Computed values

| crystal | case | method | remark | result |
|---|---|---|---|---|
| wurtzite AlN with Y on 33.3% of the cation sites | (0001) film at -1% biaxial strain, one quasi-random Al32Y16N48 cell, uniform polarization reversal through the layered hexagonal structure | r2SCAN+rVV10 | not checked against measurements | ΔE_sw (switching barrier) 387.5 meV per formula unit; energy offset of the reversed-polarization state from the starting state, without dopant migration 1.8 meV per formula unit |
| Pd cluster with 6 atoms on Pt(111) | energetically preferred flat adsorption geometry | r2SCAN+rVV10 | - | shortest Pd-Pd distance in the cluster 2.71 Å; shortest bond length to surface Pt 2.62 Å; net Bader charge of the cluster 0.31 e; μ_spin(cluster), Hirshfeld 0.6 μ_B; adhesion energy relative to the free cluster frozen in its supported geometry (positive = bound) 14.37 eV |